{"compound": "Be2Ge2As3P", "space_group": "C2", "method": "GW (G₀W₀@r²SCAN)", "calculated band gap [eV]": 1.53}
{"compound": "Pb6Sb2O13", "space_group": "Imm2", "method": "HSE06", "calculated band gap [eV]": 2.24}
{"compound": "CsGe2Cl5", "space_group": "I4/mcm", "method": "HSE06", "calculated band gap [eV]": 3.63}
{"compound": "Ba2CuHfS5", "space_group": "Cmc21", "method": "HSE06", "calculated band gap [eV]": 0.00}
{"compound": "Ca2Cu(PO4)2", "space_group": "C2/m", "method": "HSE06", "calculated band gap [eV]": 4.21}
{"compound": "Ni2Pd3", "space_group": "C2/c", "method": "HSE06", "calculated band gap [eV]": 0.00}
{"compound": "Sr2(CN2)F2", "space_group": "P-3m1", "method": "HSE06", "calculated band gap [eV]": 5.00}
{"compound": "Mg2VWO6", "space_group": "P1", "method": "HSE06", "calculated band gap [eV]": 1.15}
{"compound": "SrZrBi2", "space_group": "R-3m", "method": "HSE06", "calculated band gap [eV]": 0.00}
{"compound": "Ca3Pd7Ga4", "space_group": "C2/m", "method": "r2SCAN", "calculated band gap [eV]": 0.00}
{"compound": "ScCuZn", "space_group": "Amm2", "method": "r2SCAN", "calculated band gap [eV]": 0.00}
{"compound": "Sr4CrMoO8", "space_group": "C2/m", "method": "HSE06", "calculated band gap [eV]": 1.76}
{"compound": "Sr5Al5Sn", "space_group": "P-6m2", "method": "r2SCAN", "calculated band gap [eV]": 0.00}
{"compound": "TiNb2Au", "space_group": "P4/mmm", "method": "r2SCAN", "calculated band gap [eV]": 0.00}
{"compound": "La2Fe2O7", "space_group": "Fd-3m", "method": "HSE06", "calculated band gap [eV]": 0.00}
{"compound": "Na3P3O6N3H3·H2O", "space_group": "C2", "method": "HSE06", "calculated band gap [eV]": 6.57}